DFT results

Ga3BN3P in P3m1, (11-20) surface, 4.8 Å film by HISS -> ionization energy 6.13 eV